4H-SiC, pair made of a F dopant on a C site and an O interstitial defect, 4H polytype, charge 0, spin 1/2, on the quasi-cubic site of C, about Cs symmetry, nucleus: Si with 1 F at 1.77 Å and 3 C at 1.84 to 1.85 Å, with the most spin, mean of 2 alike
functional: PBEsol on HSE06 geometries
remark: probably depends on the cell's size
site spin magnetisation (Voronoi-cell integration): 0.125 electrons

Si, pair made of a substitutional Au dopant and a substitutional C dopant, charge 0, spin 1/2, about Cs symmetry, nucleus: Au with 1 C at 2.23 Å and 3 Si at 2.47 to 2.52 Å, part of the defect, 2.52 Å from the atom with the most spin
functional: r2SCAN on HSE06 geometries
site spin magnetisation (Voronoi-cell integration): 0.169 electrons

ZnGaInO4 in P2/m, pair made of a W dopant on an In site and a vacant Zn site, Ga and Zn ordered in rows, charge +2, spin 1/2, on the In site with 6 O at a mean 2.19 Å, about C1 symmetry, nucleus: W with 7 O at 1.80 to 2.38 Å, part of the defect, 4.26 Å from the atom with the most spin
functional: r2SCAN on HSE06 geometries
remark: not fully relaxed
site spin magnetisation (Voronoi-cell integration): 0.000 electrons

monoclinic HfO2 in P2_1/c, As dopant on an O site, charge 0, spin 1/2, on the O site with 3 Hf at a mean 2.08 Å, about C1 symmetry, nucleus: Hf with 6 O at 2.02 to 2.24 Å and 1 As at 2.79 Å, 2.79 Å from the atom with the most spin
functional: PBEsol on HSE06 geometries
remark: this charge is never the stable one
site spin magnetisation (Voronoi-cell integration): 0.040 electrons

α-quartz SiO2, pair made of a Hf dopant on a Si site and a H interstitial defect, charge 0, spin 1/2, about C1 symmetry, nucleus: Hf with 4 O at 1.91 to 1.93 Å and 1 H at 2.34 Å, part of the defect, 2.34 Å from the atom with the most spin
functional: PBEsol on HSE06 geometries
remark: this charge is never the stable one
site spin magnetisation (Voronoi-cell integration): 0.013 electrons

m-ZrO2, pair made of a F interstitial defect and a H interstitial defect, charge -1, spin 1/2, about C1 symmetry, nucleus: Zr with 7 O at 2.08 to 2.27 Å, 3.24 Å from the atom with the most spin
functional: HSE06
remark: this charge is never the stable one
site spin magnetisation (Voronoi-cell integration): 0.138 electrons
s-orbital spin population in the atom's PAW sphere: 0.010 electrons
l = 1 component of the spin population in the atom's PAW sphere: 0.001 electrons
d-orbital spin population in the atom's PAW sphere: 0.096 electrons
atomic f spin population ρf (PAW sphere): 0.001 electrons

beta-Si3N4, pair made of a C dopant on a N site and a vacant N site, charge +1, spin 1/2, on the N site with 3 Si at a mean 1.74 Å and the N site with 3 Si at a mean 1.74 Å, about C1 symmetry, nucleus: Si with 2 N at 1.74 Å and 1 C at 1.85 Å, 1.85 Å from the atom with the most spin
functional: r2SCAN on HSE06 geometries
remark: this charge is never the stable one
site spin magnetisation (Voronoi-cell integration): 0.001 electrons

zinc-blende Si0.5Ge0.5 in F-43m, pair made of a B dopant on a Si site and a vacant Si site, an ordered alloy, charge -1, spin 1, about Cs symmetry, nucleus: Si with 4 Ge at 2.40 to 2.42 Å, 2.42 Å from the atom with the most spin, mean of 2 alike
functional: HSE06
site spin magnetisation (Voronoi-cell integration): 0.057 electrons
s-orbital spin population in the atom's PAW sphere: 0.003 electrons
l = 1 component of the spin population in the atom's PAW sphere: 0.016 electrons
d-orbital spin population in the atom's PAW sphere: 0.003 electrons

GaP, vacant Ga site, charge -1, spin 1, about C3v symmetry, nucleus: Ga with 4 P at 2.36 to 2.37 Å, 4.61 Å from the atom with the most spin, mean of 3 alike
functional: HSE06
site spin magnetisation (Voronoi-cell integration): -0.001 electrons
s-orbital spin population in the atom's PAW sphere: -0.001 electrons
l = 1 component of the spin population in the atom's PAW sphere: -0.002 electrons
d-orbital spin population in the atom's PAW sphere: 0.001 electrons

Si2N2O in Cmc2_1, vacant N site, charge 0, spin 1/2, about C1 symmetry, nucleus: Si with 1 O at 1.65 Å and 2 N at 1.77 Å, 2.77 Å from the atom with the most spin
functional: r2SCAN on HSE06 geometries
remark: a lower, rearranged state exists; the state is in doubt
site spin magnetisation (Voronoi-cell integration): 0.112 electrons